DFT results

r2SCAN+rVV10 gives trigonal KInCl3 in P-3 an average Bader volume per K atom of 21.4 Å3, an average Bader volume per In atom of 19.7 Å3 and an average Bader volume per Cl atom of 33.7 Å3.